Calculated properties

Calculations on a sheet of GaS with DFT (LDA) yield an ionization potential of 6.49 eV.
Calculations on a sheet of GaSe (two layers, turned 180°, Se over Se) with r2SCAN+D3(BJ) yield an ionization potential of 5.83 eV.